| Formula | Symmetry | Theory | Colour parameter L* | a* coordinate in CIELAB color space | b* value | C* (CIELAB color) |
|---|---|---|---|---|---|---|
| Ag5Al2 | Immm, #71 | DFT-r2SCAN | 90 | 0.00 | 1 | 1 |
| ZrNbMo | Imma, #74 | DFT-r2SCAN | 84 | -2 | 3 | 4 |
| La4Sc | I4/mmm, #139 | DFT-r2SCAN | 85 | 1 | -2 | 2 |
| CuAuGa2Se4 | I-42m, #121 | DFT-r2SCAN | 58 | 3 | -2 | 4 |
| La5Pt6 | Cmmm, #65 | DFT-r2SCAN | 74 | -1 | -3 | 3 |
| CaAuZnGa2 | Imm2, #44 | DFT-r2SCAN | 83 | -3 | 5 | 6 |
| Fe3B4 | Immm, #71 | DFT-r2SCAN | 74 | 1 | 2 | 2 |
| Sc2InIrO8 | Cmmm | DFT-r2SCAN | 67 | -2 | 17 | 17 |
| TaCoGa | P-6m2 | DFT-r2SCAN | 78 | 1 | -2 | 2 |
| Ca2Zn2Sn | Immm | DFT-r2SCAN | 83 | -2 | 6 | 6 |
| Pt3AuBe2 | P4/mmm, #123 | DFT-r2SCAN | 82 | 1 | 7 | 7 |
| ZnTi6N4 | Cmcm, #63 | DFT-r2SCAN | 79 | 1 | 4 | 4 |
| Ca2PdSi | Amm2, #38 | DFT-r2SCAN | 78 | 1 | 5 | 5 |
| Nb2CSb2 | R-3m, #166 | r²SCAN+rVV10 | 78 | 1 | 0.00 | 1 |
| PdPtAgZn | P4mm, #99 | DFT-r2SCAN | 80 | 3 | 1 | 3 |
| BaPd5Al2 | Immm, #71 | DFT-r2SCAN | 79 | 4 | -1 | 4 |
| LaMg4Cu | Pmma, #51 | DFT-r2SCAN | 86 | -1 | 2 | 3 |
| Nb2PtTe6 | C2/m | r²SCAN+rVV10 | 70 | 2 | 0.00 | 2 |
| HfTi2AuC | P4/mmm, #123 | DFT-r2SCAN | 76 | 1 | -3 | 3 |
| Rh4Zn2InSn | P4/mmm, #123 | DFT-r2SCAN | 78 | -3 | 6 | 7 |
| DyMn6Ge6 | P6/mmm, #191 | DFT-r2SCAN | 76 | 5 | 4 | 6 |
| Ag5SF2 | Cm, #8 | DFT-r2SCAN | 64 | 3 | 7 | 7 |
| SrAu3Sc4O12 | Im-3, #204 | DFT-r2SCAN | 49 | 0.00 | -8 | 8 |
| La2YZrO | P4/mmm, #123 | r²SCAN+rVV10 | 83 | 1 | 3 | 3 |
| AgZn4 | Immm | DFT-r2SCAN | 93 | 0.00 | 2 | 2 |
| ordered NbSe0.5S1.5 | P3m1, #156 | r²SCAN+rVV10 | 63 | 1 | -7 | 7 |
| Ca4PdPt | C2/c, #15 | DFT-r2SCAN | 82 | -4 | 24 | 24 |
| Y2AuZn4Al3 | P-4m2, #115 | DFT-r2SCAN | 77 | -1 | 2 | 2 |
| La3Rh9Sn3Si2 | P-62m, #189 | DFT-r2SCAN | 76 | -1 | 4 | 4 |
| La2Ni3AgGa4 | P-4m2, #115 | DFT-r2SCAN | 79 | 4 | 6 | 7 |
| Ag2Sb3Te3Se2 | I4/mmm, #139 | r²SCAN+rVV10 | 86 | 0.00 | 0.00 | 0.00 |
| SrZrIr2Al | I-4m2, #119 | DFT-r2SCAN | 74 | 4 | -2 | 5 |